{"compound": "Mg-Hf co-doped wurtzite AlN with 8.33% Mg and 8.33% Hf on the cation sites", "system": "σ = 0, single SQS configuration, Al40Mg4Hf4N48", "method": "LDA", "static permittivity perpendicular to c (at fixed strain)": 8.66, "static permittivity along c (at fixed strain)": 11.28}
{"compound": "B-doped wurtzite AlN with B on 4.17% of cation sites", "system": "(0001) epitaxial film, 0% biaxial strain, alloy modeled by one Al46B2N48 SQS", "method": "PBEsol", "remark": "not checked against measurements", "static permittivity perpendicular to c (at fixed strain)": 8.45, "static permittivity along c (at fixed strain)": 9.94}
{"compound": "Lu-doped wurtzite GaN with Lu on 25% of cation sites", "system": "σ = 0, single SQS configuration, Ga36Lu12N48", "method": "r²SCAN", "remark": "not checked against measurements", "static permittivity perpendicular to c (at fixed strain)": 10.34, "static permittivity along c (at fixed strain)": 12.40}
{"compound": "wurtzite Al0.83Sc0.17N with Y on 4.17% of the cation sites", "system": "stress-free, one quasi-random Al38Sc8Y2N48 cell", "method": "HSE06", "static permittivity perpendicular to c (at fixed strain)": 8.83, "static permittivity along c (at fixed strain)": 11.18}
{"compound": "Gd-doped wurtzite Al0.67Sc0.33N with Gd on 16.7% of cation sites", "system": "σ = 0, single SQS configuration, Al24Sc16Gd8N48", "method": "PBEsol", "static permittivity perpendicular to c (at fixed strain)": 11.46, "static permittivity along c (at fixed strain)": 16.59}
{"compound": "wurtzite AlN with Li on 8.33% of the cation sites and Ta on 8.33% of the cation sites", "system": "stress-free, one quasi-random Al40Li4Ta4N48 cell", "method": "r2SCAN+rVV10", "static permittivity perpendicular to c (at fixed strain)": 8.92, "static permittivity along c (at fixed strain)": 13.43}
{"compound": "w-AlN:(Si,C) with Si substituting 8.33% of cations and C substituting 8.33% of anions", "system": "σ = 0, single SQS configuration, Al44Si4C4N44", "method": "LDA", "static permittivity perpendicular to c (at fixed strain)": 8.41, "static permittivity along c (at fixed strain)": 10.07}
{"compound": "Mg-Nb co-doped wurtzite GaN with 8.33% Mg and 4.17% Nb on the cation sites", "system": "σ = 0, single SQS configuration, Ga42Mg4Nb2N48", "method": "PBEsol", "remark": "not checked against measurements", "static permittivity perpendicular to c (at fixed strain)": 10.61, "static permittivity along c (at fixed strain)": 11.93}
{"compound": "Zn-Si co-doped wurtzite GaN with 8.33% Zn and 8.33% Si on the cation sites", "system": "(0001) epitaxial film, -2% biaxial strain, alloy modeled by one Ga40Zn4Si4N48 SQS", "method": "r2SCAN+rVV10", "remark": "not checked against measurements", "static permittivity perpendicular to c (at fixed strain)": 9.26, "static permittivity along c (at fixed strain)": 10.65}
{"compound": "wz-Ga0.75Sc0.25N containing compensating V_cation (4.17% of cation sites) and V_N (4.17% of N sites)", "system": "σ = 0, single SQS configuration, Ga34Sc12N46", "method": "LDA", "remark": "not checked against measurements", "static permittivity perpendicular to c (at fixed strain)": 12.04, "static permittivity along c (at fixed strain)": 13.85}
{"compound": "Y-doped wurtzite Al0.75Sc0.25N with Y on 4.17% of cation sites", "system": "σ = 0, single SQS configuration, Al34Sc12Y2N48", "method": "LDA", "static permittivity perpendicular to c (at fixed strain)": 9.76, "static permittivity along c (at fixed strain)": 13.12}
{"compound": "wurtzite AlN with Ca on 8.33% of the cation sites and Si on 8.33% of the cation sites", "system": "stress-free, one quasi-random Al40Ca4Si4N48 cell", "method": "HSE06", "static permittivity perpendicular to c (at fixed strain)": 8.32, "static permittivity along c (at fixed strain)": 9.87}
{"compound": "Mg-Hf co-doped wurtzite AlN with 8.33% Mg and 8.33% Hf on the cation sites", "system": "(0001) epitaxial film, -2% biaxial strain, alloy modeled by one Al40Mg4Hf4N48 SQS", "method": "r2SCAN+rVV10", "remark": "not checked against measurements", "static permittivity perpendicular to c (at fixed strain)": 8.08, "static permittivity along c (at fixed strain)": 10.19}
{"compound": "Ca-Sn co-doped wurtzite GaN with 25% Ca and 25% Sn on the cation sites", "system": "σ = 0, single SQS configuration, Ga24Ca12Sn12N48", "method": "r²SCAN", "remark": "not checked against measurements; the gap is narrow, which makes responses unsure", "static permittivity perpendicular to c (at fixed strain)": 11.67, "static permittivity along c (at fixed strain)": 13.06}
{"compound": "Y-substituted wurtzite AlN (8.33% of all cation sites) with substitution limited to every second c-plane cation layer", "system": "relaxed lattice, Al44Y4N48 simulation cell", "method": "r2SCAN+rVV10", "static permittivity perpendicular to c (at fixed strain)": 8.52, "static permittivity along c (at fixed strain)": 9.92}
{"compound": "Gd-doped wurtzite Al0.75Sc0.25N with Gd on 2.08% of cation sites", "system": "σ = 0, single SQS configuration, Al35Sc12GdN48", "method": "HSE06", "static permittivity perpendicular to c (at fixed strain)": 9.09, "static permittivity along c (at fixed strain)": 12.09}
{"compound": "wurtzite AlN with Mg on 16.7% of the cation sites and Si on 16.7% of the cation sites", "system": "(0001) film at 0% biaxial strain, one quasi-random Al32Mg8Si8N48 cell", "method": "PBEsol", "remark": "not checked against measurements", "static permittivity perpendicular to c (at fixed strain)": 8.63, "static permittivity along c (at fixed strain)": 10.06}
{"compound": "wz-Al0.75Sc0.25N with Zr and compensating vacancies on 6.25% and 2.08% of the cation lattice sites, respectively", "system": "(0001) epitaxial film, -1% biaxial strain, alloy modeled by one Al32Sc12Zr3N48 SQS", "method": "r2SCAN+rVV10", "remark": "not checked against measurements", "static permittivity perpendicular to c (at fixed strain)": 9.53, "static permittivity along c (at fixed strain)": 14.51}
{"compound": "B-Lu co-doped wurtzite AlN with 4.17% B and 4.17% Lu on the cation sites", "system": "σ = 0, single SQS configuration, Al44B2Lu2N48", "method": "PBEsol", "static permittivity perpendicular to c (at fixed strain)": 8.77, "static permittivity along c (at fixed strain)": 10.21}
{"compound": "w-AlN:(Mg,O) with Mg substituting 4.17% of cations and O substituting 4.17% of anions", "system": "σ = 0, single SQS configuration, Al46Mg2N46O2", "method": "HSE06", "static permittivity perpendicular to c (at fixed strain)": 7.68, "static permittivity along c (at fixed strain)": 9.21}
{"compound": "wurtzite GaN with Be on 6.25% of the cation sites and compensating vacancies on 2.08% of the N sites", "system": "σ = 0, single SQS configuration, Ga45Be3N47", "method": "PBEsol", "remark": "not checked against measurements", "static permittivity perpendicular to c (at fixed strain)": 10.16, "static permittivity along c (at fixed strain)": 11.20}
{"compound": "wz-GaN with Zr and compensating vacancies on 12.5% and 4.17% of the cation lattice sites, respectively", "system": "σ = 0, single SQS configuration, Ga40Zr6N48", "method": "r²SCAN", "remark": "not checked against measurements", "static permittivity perpendicular to c (at fixed strain)": 10.51, "static permittivity along c (at fixed strain)": 14.93}
{"compound": "In-doped wurtzite AlN with In on 33.3% of cation sites", "system": "(0001) epitaxial film, +2% biaxial strain, alloy modeled by one Al32In16N48 SQS", "method": "PBEsol", "remark": "not checked against measurements", "static permittivity perpendicular to c (at fixed strain)": 10.18, "static permittivity along c (at fixed strain)": 11.70}
{"compound": "La-doped wurtzite Al0.75Sc0.25N with La on 16.7% of cation sites", "system": "(0001) epitaxial film, +3% biaxial strain, alloy modeled by one Al28Sc12La8N48 SQS", "method": "LDA", "remark": "not checked against measurements", "static permittivity perpendicular to c (at fixed strain)": 13.87, "static permittivity along c (at fixed strain)": 18.99}